Simulation summary

## La₃Fe₂B₂N₃ (space group #139)
DFT-LDA results
N(E) within ~0.2 eV of EF: 0.374 states/eV per atom
DOS spin polarization near EF: -0.25 %
maximum local spin moment: 1.848 Bohr magnetons

## Nb₄VGe₃(100) surface (space group #140), slab thickness = 10.0 Å
GGA-PBEsol results
N(E) within ~0.2 eV of EF: 0.835 states/eV per atom

## CaMg₂Cu₂(100) surface (space group #139), slab thickness = 4.2 Å
r²SCAN results
remark: doubtful
N(E) within ~0.2 eV of EF: 0.405 states/eV per atom

## titanium(112̄0) surface (space group #166), slab thickness = 7.2 Å
DFT-LDA results
N(E) within ~0.2 eV of EF: 1.545 states/eV per atom

## ScMnRh2 (space group Fm-3m)
PBEsol+SOC results
N(E) within ~0.2 eV of EF: 0.454 states/eV per atom
maximum local spin moment: 3.590 Bohr magnetons
maximum absolute local orbital moment: 0.015 Bohr magnetons

## Ta₄W, film with its surfaces parallel to the (100) planes, thickness ≈ 7 Å, indexed as {210} in the underlying cubic cell, Mo substituted for the outermost Ta
WC results
N(E) within ~0.2 eV of EF: 0.966 states/eV per atom

## Ti₈C₃N₂(110) surface (space group #12), slab thickness = 15.4 Å
GGA-PBEsol results
N(E) within ~0.2 eV of EF: 0.724 states/eV per atom

## Hf4CuGa (space group P4/mcc), (101) surface, 8.1 Å film
r2SCAN+SOC results
N(E) within ~0.2 eV of EF: 0.925 states/eV per atom

## LaPtPdAl₂(100) surface (space group #129), slab thickness = 8.7 Å
GGA-PBEsol results
N(E) within ~0.2 eV of EF: 0.738 states/eV per atom

## LaPd₂Sb₂(100) surface (space group #129), slab thickness = 4.6 Å
GGA-PBEsol results
N(E) within ~0.2 eV of EF: 0.558 states/eV per atom

## TiPd₄ (space group #87)
vdW-DF-cx results
N(E) within ~0.2 eV of EF: 0.979 states/eV per atom

## Sc₂RhZn(110) surface (space group #225), slab thickness = 4.6 Å
WC results
N(E) within ~0.2 eV of EF: 1.084 states/eV per atom

## W₄C₃(112̄0) surface (space group #166), slab thickness = 7.5 Å
TM results
N(E) within ~0.2 eV of EF: 0.472 states/eV per atom

## MnIrCoAl (space group #216)
r2SCAN-L results
N(E) within ~0.2 eV of EF: 0.448 states/eV per atom
mean magnitude of the group velocity on the Fermi surface: 1.723 10⁵ m/s
DOS spin polarization near EF: 83.34 %
maximum local spin moment: 2.971 Bohr magnetons

## CoPd₄Ni₃(112̄0) surface (space group #156), slab thickness = 5.3 Å
GGA-PBEsol results
N(E) within ~0.2 eV of EF: 1.651 states/eV per atom
DOS spin polarization near EF: -53.74 %
maximum local spin moment: 2.027 Bohr magnetons

## YbAu₃(001) surface (space group #59), slab thickness = 15.6 Å
GGA-PBEsol results
remark: doubtful
N(E) within ~0.2 eV of EF: 3.067 states/eV per atom